Simulation summary

HSE06 hybrid DFT gives SrCa<sub>4</sub>S<sub>5</sub> [No. 12] a theoretical E<sub>g</sub> (direct) of 3.97 eV and a theoretical band gap with SOC of 3.38 eV.
HSE06 hybrid DFT predicts that Yb(O<sub>2</sub>)F<sub>2</sub> [No. 12] has a theoretical E<sub>g</sub> (direct) of 2.56 eV.